{"formula": "B6CrV2", "sg": "P6/mmm, hexagonal", "xc": "revTPSS", "remark": "the magnetic order is undecided", "net magnetic moment μ [μB per atom]": 0.11}
{"formula": "HHf5O12Sc", "sg": "P21/c, monoclinic", "xc": "r²SCAN", "E_form [eV/atom]": -3.58}
{"formula": "InSb2Te4", "sg": "R-3m, rhombohedral", "xc": "r²SCAN+rVV10", "net magnetic moment μ [μB per atom]": 0.00}
{"formula": "AsCa3CsSi", "sg": "P-421m, tetragonal", "xc": "r²SCAN", "calculated band gap Eg [eV]": 1.19}
{"formula": "Cu4Pt10Ta", "sg": "I4/m, tetragonal", "xc": "r²SCAN", "elastic shear modulus [GPa]": 78, "E [GPa]": 212}
{"formula": "B2MgOs", "sg": "Pnma, orthorhombic", "case": "(112) slab", "xc": "r²SCAN", "γ_surf [J/m²]": 2.01}
{"formula": "C2PtW3", "sg": "P-6m2, hexagonal", "xc": "r²SCAN", "bulk elastic modulus [GPa]": 355}
{"formula": "HfZrSe2S2", "sg": "P3m1", "xc": "r²SCAN+rVV10", "net magnetic moment μ [μB per atom]": 0.00}